crystal & symmetry & system & method & energy relative to the unstrained cell [meV/atom] & mean in-plane stress, positive in tension [GPa] \\
\hline
cubic K₄NbO₁₂Ta₃ & Im3̄m & -1% biaxial strain parallel to (111) & r2SCAN-L & 3.244 & -3.705 \\
monoclinic Cd₂Hg₄S₃Se₃ & Cm & -1.6% biaxial strain parallel to (100) & PET-MAD-S 1.6 (machine-learned potential) & 1.560 & -0.569 \\